With r2SCAN molecular dynamics, we obtain for one impact of a neutral 25 eV Xe atom on Si(100)-(2×1), with one F on each dimer atom (incident along the normal, on a line that passes 1.31 Å from Si 2.5 Å below the top and 0.63 Å from Si 3.9 Å below the top, slab at 0 K) (remark: not checked against measurements; a longer run might end differently; one trajectory, not a mean) a relaxed depth of the Xe that stays below the host's highest atom, negative above it of 2.4 angstrom, a distance from the Xe that stays to the nearest Si atom (after relaxing) of 2.67 Å, a number of slab bonds broken and not re-formed between the remaining atoms after relaxation of 5 and a number of bonds formed in the slab between the remaining atoms after relaxation of 8.